DFT results

| Crystal | Symmetry | System | Theory | Calculated band gap [eV] |
|---|---|---|---|---|
| Sr2TcO4 | I4/mmm | (001) surface, 12.8 Å film | r2SCAN+rVV10 | 0.0 |